First-principles data

hydroxylated wurtzite ZnO(0001), with 5.6 bridging OH per nm², after replacing 1.8 OH per nm² by Br, 1.08 nm² cell | r2SCAN+rVV10 (remark: a rebuilt layer, which a real surface needn't reach; the polar slab has an unscreened field) | highest occupied level of the slab's upper half (relative to vacuum) -5.71 eV | lowest unoccupied level of the slab's upper half (relative to vacuum) -4.05 eV